Computed values

| formula | case | theory | remark | mean energy of the second-lowest majority-spin Ce f level in the conduction band (above the valence band edge) [eV] | bottom of the second-lowest majority-spin Ce f level in the conduction band (above the valence band edge) [eV] | top of the second-lowest majority-spin Ce f level in the conduction band (above the valence band edge) [eV] | filling of the second-lowest majority-spin Ce f level in the conduction band [%] | share on Ce of the second-lowest majority-spin Ce f level in the conduction band [%] |
|---|---|---|---|---|---|---|---|---|
| heavily doped InGaZnO4 (R3m) in which 1.4×10²¹ cerium atoms per cm³ replace 11.1% of the zinc atoms | Ga and Zn on separate crystal planes, periodically arranged neutral dopants, cell fixed to the undoped r2SCAN one, spin-orbit interaction omitted | DFT-r2SCAN | not checked against measurements | 4.56 | 3.94 | 5.01 | 0.0 | 84 |